Computed values

- tetragonal O6SnSr2Zr (P4/mbm): r2SCAN effective mass of electrons 0.38 mₑ
- trigonal ordered Sc0.5Ga0.5N (P3m1): WC effective mass of electrons 0.21 mₑ
- Ag3AsS3 (R3c), -1.5% uniaxial strain along [0001]: PBEsol effective mass of electrons 0.45 mₑ
- monoclinic ordered ZnIn0.5Al1.5O4 (Cm): PBEsol+D3(BJ) effective mass of electrons 0.29 mₑ
- trigonal AlGaInP3 (P3m1): LDA effective mass of electrons 0.11 mₑ
- B2NP (Amm2): rVV10 effective mass of electrons 0.48 mₑ
- MnTe (Cmc21), +1.5% uniaxial strain along [010], other dimensions held: PBEsol (remark: doubtful) effective mass of electrons 1.03 mₑ
- MoSeTe (P-6m2): vdW-DF (remark: doubtful: the gap is so narrow that the bands may be inverted) effective mass of electrons 0.80 mₑ
- pre-perovskite PbTiO3 (I4/m), -2.25% biaxial strain in the (110) plane: PBE effective mass of electrons 1.17 mₑ
- trigonal Al3GaIn2N6 (P3m1): PBE effective mass of electrons 0.18 mₑ
- aluminum arsenide: PBE effective mass of electrons 0.32 mₑ; vs observed: electron mass = 0.71 m_e (density-of-states, X minimum)
- Si (C2/m), +3.6% uniaxial strain along [100], other dimensions held: PBEsol (remark: doubtful: the gap is so narrow that the bands may be inverted) effective mass of electrons 0.30 mₑ; vs observed: unstrained Si (phase not stated): electron mass = 0.19 m_e (light electrons (smaller of two masses))